DFT results

Compound	Space group	Case	Theory	Remark	m_e* [m₀]	experiment
C4H5N3O2	P1	P = 4 GPa	r²SCAN+D3(BJ)	doubtful	2.41	-
wurtzite ZnSe	P63mc	under uniaxial strain of -0.75% in the [1-100] direction	DFT-r2SCAN	-	0.13	unstrained ZnSe (cubic, F-43m): electron mass = 0.17 m_e
SiSn	P3m1	-2.25% equibiaxial strain in (0001)	DFT-PBEsol	doubtful: the gap is so narrow that the bands may be inverted	0.29	-
SrO	Pm-3m	P = 20 GPa	PBEsol+D3	-	0.41	SrO (Fm-3m) at ambient pressure: electron mass = 0.77 m_e (polaron, Hall mobility)